formula; symmetry; case; functional; remark; net spin moment [μ_B/atom]
MnGeCl4; C2/m; sheet, 2 layers; hybrid DFT (HSE06); -; 0.83
rhombohedral Ru3Ir3Co; R3m; (11-20) surface plane, slab thickness = 5.3 Å; DFT (PBEsol); -; 0.21
monoclinic Cs4RuO4; C2/m; (010) surface plane, slab thickness = 13.2 Å; hybrid DFT (HSE06); -; 0.22
rhombohedral RuNi2Cu; R3m; (11-20) surface plane, slab thickness = 3.8 Å; DFT (r2SCAN); doubtful; 0.79